First-principles data

1. CoH₅Zr₂ (space group I4cm): r2SCAN meta-GGA maximum magnetic moment on an individual atom 0.96 μB, saturation magnetisation μ_0M_s 0.21 T, Fermi-level spin polarization magnitude 15 %, E(lowest non-FM order) − E(FM) 13 meV per magnetic atom
2. Na₂PdS₂ (space group Cmc2₁): r2SCAN meta-GGA D_calc 3.61 g/cc, cohesion energy 3.43 eV/atom
3. CaF₆NaY (space group Imm2): r2SCAN meta-GGA volume per atom 13.2 Å³/atom
4. Br₂CaSb₂ (space group R-3m): r2SCAN+rVV10 total magnetic moment per atom 0.00 Bohr magnetons per atom
5. CrN (space group P63/mmc): GGA-PBE D_calc 6.80 g/cc, energy relative to competing phases -139 meV atom⁻¹, cohesion energy 5.21 eV/atom, DOS at the Fermi level 0.79 per eV per atom [lab value: CrN (B1, Fm-3m): density 6.1 g/cm³ (X-ray density); CrN (NaCl type, Fm-3m): cohesive energy 5.14 eV per atom]
6. GeLi₂MgO₄ (space group Pc): r2SCAN, of the electrons alone refractive index 1.670, birefringence 0.017
7. BrH₂O₂Sc (space group P2₁/m): r2SCAN meta-GGA volume per atom 11.6 Å³/atom
8. Cs3Li2In3Br12 (space group Pm): r2SCAN meta-GGA formation energy from the elements -1.47 eV/atom
9. Au₄Ge₄Y₃ (space group Immm): r2SCAN meta-GGA volume per atom 20.7 Å³/atom
10. O₉Pr₂Tc₃ (space group P-3c1): r2SCAN meta-GGA (remark: 4f moments left out) maximum magnetic moment on an individual atom 1.58 μB, saturation magnetisation μ_0M_s 0.00 T, E(lowest non-FM order) − E(FM) -308.5 meV per magnetic atom
11. Sr2CrO3 (space group Immm): r2SCAN meta-GGA total magnetic moment per atom 0.00 Bohr magnetons per atom
12. Pd3Br2Cl4 (space group C2/m): r2SCAN+rVV10 calculated bandgap energy 0.74 eV